First-principles data

Fe3GeO5 (Pmn21) by DFT-r2SCAN -> calculated lowest unoccupied minus highest occupied band energy on the Brillouin-zone sampling grid (can exceed the band gap, 0 if smaller than 0.1 eV) 0.00 eV
RbNa2NiF5 (P4/mbm) by PBE+U -> calculated lowest unoccupied minus highest occupied band energy on the Brillouin-zone sampling grid (can exceed the band gap, 0 if smaller than 0.1 eV) 3.03 eV
BiRh2CrO6 (R3) by DFT-r2SCAN -> calculated lowest unoccupied minus highest occupied band energy on the Brillouin-zone sampling grid (can exceed the band gap, 0 if smaller than 0.1 eV) 0.76 eV
ordered VAs0.5P3.5 (Cc) by DFT-PBE -> calculated lowest unoccupied minus highest occupied band energy on the Brillouin-zone sampling grid (can exceed the band gap, 0 if smaller than 0.1 eV) 0.00 eV